SCAN run on HfRh₂Zn (space group Fm3̄m) finished: DOS near E_F (about ±0.2 eV) = 0.148 states/eV per atom
PBEsol run on HfNiSi2 (space group P4/nmm) finished: DOS near E_F (about ±0.2 eV) = 0.593 states/eV per atom, Hill-averaged shear modulus G_H = 94.53 GPa, VRH Young's modulus = 234.3 GPa, c11 = 258.2 GPa, c12 = 99.02 GPa, c13 = 107.7 GPa
BLYP run on Ru2CoAl4 (space group R-3m), +2% uniaxial strain along [11-20], other dimensions held finished: DOS near E_F (about ±0.2 eV) = 0.513 states/eV per atom
GAM run on RuIrGa2 (space group P4/mmm) finished: DOS near E_F (about ±0.2 eV) = 0.470 states/eV per atom, mean Fermi speed = 5.126 10⁵ m/s